First-principles data

## Bi1 Sb3 Te6 in R-3m, rhombohedral
HSE results
calculated monolayer energy gap: 1.17 eV